Simulation summary

near-interface trivalent silicon (two Si back bonds, one O back bond), SiO$_2$ on Si(001) (1.2 Å into the Si from interface 1, total charge -1, reaction: Si-H → H in one of that atom's back bonds) was studied in DFT-r2SCAN (remark: one path at one site in one model; a carrier stays in the bands, so the reacting atoms have another charge; only H's modes are counted; the same calculation in HSE06 missed its lab check), where its zero-point correction to the forward barrier (with hydrogen) equals -0.059 eV, its zero-point correction to the forward barrier (with deuterium) equals -0.042 eV, its zero-point correction to the reverse barrier (with hydrogen) equals -0.038 eV, its zero-point correction to the reverse barrier (with deuterium) equals -0.027 eV, its zero-point correction to the reaction energy (with hydrogen) equals -0.021 eV and its zero-point correction to the reaction energy (with deuterium) equals -0.015 eV. The Ga–Ga complex (Ga$_{\mathrm{Si}}$–Ga$_{\mathrm{Si}}$) in diamond cubic Si (Fd$\bar{3}$m) (charge -1, spin 1/2, about D3d symmetry, nucleus: Si with 4 Si at 2.35 to 2.36 Å, 5.87 Å from the atom with the most spin, mean of 6 alike) was studied in DFT-HSE06 (remark: the isotropic part lacks core polarization), where its principal ²⁹Si hyperfine value (smallest in size) equals -5.93 MHz, its principal ²⁹Si hyperfine value (middle in size) equals -6.20 MHz and its principal ²⁹Si hyperfine value (largest in size) equals -10.8 MHz.